Computed values

Task: estimate the r²SCAN result for the (111) face of Ra₃RuO₆ [C2/m].
Answer: surface energy σ 0.45 J m⁻²

Task: estimate the r²SCAN result for the (100) face of HfGeO₄ [I4₁/amd].
Answer: surface energy σ 1.03 J m⁻²

Q: What does r²SCAN+rVV10 give for the (001) face of Na₂PdS₂ [Cmc2₁]?
A: The surface energy σ is 0.41 J m⁻².

Task: estimate the GGA-PBEsol result for the (031) face of MgCoGa [Imma].
Answer: surface energy σ 1.45 J m⁻²

Task: estimate the r²SCAN result for the (101̄1) face of Ti₃TaGa₂N₂ [P3m1].
Answer: surface energy σ 1.93 J m⁻²

Task: estimate the r²SCAN+rVV10 result for the (0001) surface of SiTe [R3m].
Answer: surface energy σ 0.36 J m⁻²

Q: What does r²SCAN+rVV10 give for the (102̄) face of As₄Se₄ [P2₁/c]?
A: The surface energy σ is 0.19 J m⁻².

Q: What does r²SCAN give for the (101) face of SrBiO₃ [P2₁/c]?
A: The surface energy σ is 0.70 J m⁻².

Task: estimate the r²SCAN result for the (001) face of Ag₂HgSiSeS₃ [Cm].
Answer: surface energy σ 0.30 J m⁻²

Task: estimate the r²SCAN result for the (100) face of Cs₂ZrBi₂ [Ibam].
Answer: surface energy σ 0.18 J m⁻²

Q: What does r²SCAN give for the (401) face of Ag₆Al₅ [Cm]?
A: The surface energy σ is 0.78 J m⁻².

Q: What does r²SCAN give for the (011) surface of orthorhombic Ba2SiO4 [Pnma]?
A: The surface energy σ is 0.84 J m⁻².

Q: What does r²SCAN give for the (100) face of LaBi₂O₄Cl [P2₁/c]?
A: The surface energy σ is 0.28 J m⁻².

Q: What does r²SCAN give for the (111) face of Ag₂CdSiSe₃S [Cm]?
A: The surface energy σ is 0.37 J m⁻².

Task: estimate the r²SCAN+U result for the (100) face of spinel MnCr₂O₄ (remark: may be polar).
Answer: surface energy σ 1.99 J m⁻²

Q: What does r²SCAN give for the (331) face of ordered Ta₀.₅Nb₀.₅Tc [Fm3̄m]?
A: The surface energy σ is 3.27 J m⁻².

Q: What does r²SCAN give for the (100) face of Fe₂TiGa [Fm3̄m]?
A: The surface energy σ is 1.93 J m⁻².

Q: What does r²SCAN give for the (331) face of Heusler Ni₂TaAl (non-spin-polarized)?
A: The surface energy σ is 2.34 J m⁻².

Task: estimate the r²SCAN result for the (101) face of In₄GeSb₂Te [I4̄2m].
Answer: surface energy σ 0.51 J m⁻²

Q: What does r²SCAN+rVV10 give for the (110) face of Sn₅Se₆ [C2/m]?
A: The surface energy σ is 0.30 J m⁻².

Q: What does r²SCAN give for the (111) surface of PrNiHg [Cmcm] (no spin)?
A: The surface energy σ is 0.88 J m⁻².

Q: What does r²SCAN give for the (101) face of Fe₂AlB₂ MAB phase?
A: The surface energy σ is 2.30 J m⁻².

Task: estimate the r²SCAN result for the (321) face of CsCl-type CaHg [Pm3̄m].
Answer: surface energy σ 0.75 J m⁻²

Task: estimate the r²SCAN result for the (221) surface of Ca2BiMnO6 [Cmc21] (remark: may be polar).
Answer: surface energy σ 0.74 J m⁻²

Q: What does r²SCAN give for the (310) face of Ba₂HfTiO₆ [P4mm]?
A: The surface energy σ is 1.35 J m⁻².

Task: estimate the r²SCAN result for the (131) surface of Zr3AlO [Cmcm].
Answer: surface energy σ 1.83 J m⁻²

Q: What does r²SCAN give for the (120) face of perovskite MnGeO₃?
A: The surface energy σ is 0.99 J m⁻².

Task: estimate the GGA-PBEsol result for the (10-10) surface of Hf5AgSn3 [P63/mcm].
Answer: surface energy σ 1.47 J m⁻²

Q: What does r²SCAN+U give for the (110) face of ZrTi₂O₆ [P1]?
A: The surface energy σ is 1.29 J m⁻².

Task: estimate the r²SCAN result for the (103) face of LiPrGe₂ [Pnma].
Answer: surface energy σ 0.97 J m⁻²

Task: estimate the r²SCAN result for the (211) face of FeCo₈ [I4/mmm].
Answer: surface energy σ 2.70 J m⁻²

Q: What does r²SCAN give for the (101̄2) face of Ti₇Ni₃ [P6₃mc] (non-spin-polarized)?
A: The surface energy σ is 2.04 J m⁻².